Computed values

Formula	Space group	System	Method	Remark	Result
La4Te7	Cmm2	Br substitutional on Te (5-fold site), 1 out of 21	hybrid DFT (HSE06)	-	average DOS within approximately ±0.4 eV of the Fermi level 0.143 states/eV per atom
SiO2	Cc	Sb substitutional on Si (site 2 of 2), 1 out of 12	rev-vdW-DF2	doubtful: it includes the strain energy of another functional's geometry	substitution energy E_sub 6.17 eV
Ga3AlP2Sb2	R3m	Ge substituting for Ga (site 1 of 3), 1 in 12	DFT-PBEsol	-	substitution energy E_sub 1.05 eV
Rh2Ga5	P-1	neutral Ga vacancy (12-fold site), 28-atom cell, Rh-rich	DFT (r2SCAN)	-	formation energy E_f 0.39 eV
CaAl2O4	P21/m	Rh substitutional on Ca, 1 out of 4	AM05	doubtful	calculated largest energy gap near the Fermi level 2.452 eV
HfZrGe2As2	P4mm	-	SCAN+rVV10	-	average DOS within approximately ±0.4 eV of the Fermi level 0.314 states/eV per atom
TiPt(110) surface	P4/mmm	film thickness 17.7 Å	hybrid DFT (HSE06)	-	electron work function 4.31 eV
rhombohedral BaTiO3	-	Rh substitutional on Ti, 1 out of 7	DFT-PBEsol	-	cell length a 5.613 Å; unit-cell edge length c 6.879 Å; mean distance between the dopant and its 6 nearest neighbours 2.004 Å; atomic volume change ΔΩ/Ω0 -1.429 %